Calculated properties

Q: What does DD-PBE0 on HSE06 geometries give for the point defect Cu_Ti in rutile TiO2 (charge -1, spin 1, about D2h symmetry, nucleus: Cu with 6 O at 1.99 Å, part of the defect and with the most spin) (remark: transition-metal guests' couplings missed their lab check; the orbital term is left out, and may be large)?
A: The ⁶³Cu anisotropic HFCC T with A∥ = A_iso + 2T is -16.2 MHz.